| Crystal | Space group | Theory | Volume per atom [Å³/atom] |
|---|---|---|---|
| Li4HfTe2I4 | P2/m | r2SCAN | 29.1 |
| NaTiO(PO4) | Cc | r2SCAN | 11.3 |
| rhombohedral Bi<sub>2</sub>Sn<sub>3</sub>Sb<sub>6</sub> | R-3m, no. 166 | r²SCAN+rVV10 | 30.7 |
| tetragonal CoFeSi<sub>4</sub> | P4/mmm, no. 123 | r2SCAN | 12.6 |
| orthorhombic Sr<sub>2</sub>O<sub>4</sub>C | Amm2, no. 38 | LDA | 14.2 |
| monoclinic Ga<sub>2</sub>Ba<sub>3</sub>Se<sub>6</sub> | C2/c, no. 15 | r²SCAN+rVV10 | 30.0 |
| trigonal Pt<sub>2</sub>BaRa<sub>3</sub> | P-3m1, no. 164 | r2SCAN | 48.6 |
| Ca(OH)Br | C2/m | r²SCAN+rVV10 | 17.7 |